First-principles data

K2ScTlCl6 (R3), Rb substituting for K (site 1 of 2), 1 in 8; r²SCAN; lattice parameter a: 7.619 angstrom; c-axis length: 18.87 angstrom; ⟨d⟩ from the doped site to its 6 NNs: 3.355 angstrom; ΔV_atom/V_atom: -0.043 %